Formula  Symmetry  Case  Theory  Remark  Surface energy σ [J/m^2]
R-Nb2O5  C2/m  (100) surface, 12.9 Å film  GGA-PBE  -  0.63
FeB-type TiB  -  (001)-oriented surface, 9.1 Å film  SevenNet-l3i5 (machine-learned potential)  -  2.90
GaVC2  P3m1  (11-20) surface plane, 5.1 Å thick film  GGA-PBEsol  -  1.49
InAlPAs  R3m  (11-20) surface, 10.3 Å film  r²SCAN  doubtful: it includes the strain energy of another functional's geometry  0.67
Ti4Al2CN  P-3m1  (10-10) surface, 10.4 Å film  SevenNet-l3i5 (machine-learned potential)  -  2.00
orthorhombic GeSiO$_4$  C222$_1$  (110)-oriented surface, 5.0 Å film  GGA-PBEsol  -  0.57
trigonal HgZnSSe  P3m1  (11$\bar{2}$0)-oriented surface, 8.0 Å film  r²SCAN+D3(BJ)  doubtful: it includes the strain energy of another functional's geometry  0.28
cubic MgTe  Fm$\bar{3}$m  (110)-oriented surface, 16.7 Å film  r²SCAN+SOC  doubtful: it includes the strain energy of another functional's geometry  0.54
zinc-blende GaSb  -  (110)-oriented surface, 6.4 Å film  DFT-LDA  -  0.68
orthorhombic TaW  Cmme  (110)-oriented surface, 7.9 Å film  r²SCAN  -  3.37
monoclinic Sc$_4$AlGaN$_6$  C2/m  (010)-oriented surface, 9.2 Å film  r²SCAN+D3(BJ)  -  3.10
trigonal Be$_2$YTaSi$_2$  P$\bar{3}$m1  (11$\bar{2}$0)-oriented surface, 5.6 Å film  PET-OMat-S (machine-learned potential)  -  1.63
hexagonal LiHg$_3$  P6$_3$/mmc  (0001)-oriented surface, 9.6 Å film  vdW-DF-cx  doubtful: it includes the strain energy of another functional's geometry  0.63
tetragonal LuCoMnSi$_2$  I$\bar{4}$m2  (100)-oriented surface, 3.9 Å film  PET-OMat-S (machine-learned potential)  -  1.83
orthorhombic ScTiN$_2$  Pmmn  (010)-oriented surface, 6.6 Å film  DFT-LDA  -  1.60
rhombohedral GeSb$_2$Se$_4$  R$\bar{3}$m  (11$\bar{2}$0)-oriented surface, 7.7 Å film  GGA-PBEsol  -  0.11